crystal & symmetry & system & theory & conduction band minimum below the vacuum level [eV] \\
\hline
tetragonal MgScSe2I & I-4m2 & (100) slab, slab thickness = 4.3 Å & rev-vdW-DF2 & 3.6 \\